We ran r2SCAN meta-GGA on Sc2GeSe [R-3m, no. 166] and found that its energy of formation is -1.42 eV/atom. We ran HSE06 with spin-orbit coupling where it matters, at 300 K on ZrSe3 [P21/m] and found that its density-of-states mass of the electrons in HSE06 is 1.12 mₑ. We ran r2SCAN meta-GGA on Al3O3N [P63/m, no. 176] and found that its mean linear thermal expansion at 300 K in the full quasi-harmonic approximation by r2SCAN is 1.1 10⁻⁶/K and its share of the positive part of the expansion at 300 K that modes with a negative Grüneisen parameter cancel, by r2SCAN is 56 %. We ran r2SCAN meta-GGA on KCo2As2 [I4/mmm, no. 139] and found that its shear modulus is 36 GPa and its Young's modulus is 88 GPa. When ordered Hf0.75Zr0.25C [R-3m, no. 166] is calculated with r2SCAN meta-GGA, the density is 11.08 g/cm³, the energy above competing phases is 2 meV/atom, the cohesive energy is 7.97 eV/atom and the states at Fermi level is 0.12 per eV per atom. We ran DD-r2SCANH with spin-orbit coupling on ordered Sr0.25Ca0.75SbS2F [P1, no. 1] and found that its calculated band gap is 1.48 eV. We ran anisotropic Eliashberg theory in r2SCAN on ZrNbN [P4/mmm, no. 123] (spin-orbit: if heavy) and found that its superconducting temperature by anisotropic Eliashberg theory in r2SCAN, with any correction for spin-orbit coupling is 5.3 K. When the (131) surface of SrSc2O4 [Cmcm, no. 63] is calculated with r2SCAN meta-GGA, the surface energy is 1.11 J/m2. When rock-salt VC [Fm-3m] is calculated with r2SCAN meta-GGA, the bulk modulus is 323 GPa. When LiGa2 [P63/mmc, no. 194] (compare: mixture) is calculated with DFT-LDA, the volume in LDA is 15.99 Å³ per atom and the formation energy in LDA is -0.277 eV per atom. When the (101) surface of Cs2Te2S [Cc, no. 9] is calculated with r2SCAN+rVV10, the surface energy is 0.28 J/m2. When Sc2B3O [R-3m, no. 166] is calculated with r2SCAN meta-GGA, the net moment is 0.00 μB/atom.